PBEsol gives the neutral gallium vacancy (V$_{\mathrm{Ga}}$) (site 2 of 7) in monoclinic Ga$_{7}$P$_{4}$As$_{2}$Sb (Cm, monoclinic) (supercell of 42 atoms) (remark: doubtful: the moment doesn't fit the electron count, so bands are partly filled on this k-mesh) a total magnetic moment per cell of 0.791 μB and a maximum atom-resolved spin moment of 0.079 μB.
LDA gives a neutral phosphorus-on-cadmium antisite defect (P$_{\mathrm{Cd}}$) in triclinic BaCdP$_{2}$O$_{7}$ (P$\bar{1}$, triclinic) (supercell of 44 atoms) a total magnetic moment per cell of 1 μB and a maximum atom-resolved spin moment of 0.703 μB.